## BiCu2SbS2F4 (Amm2, #38)
WC results
remark: doubtful: it includes the strain energy of another functional's geometry
energy of mixing from CuBiSF2 and CuSbSF2 in the Cmcm structure: 0.436 meV/atom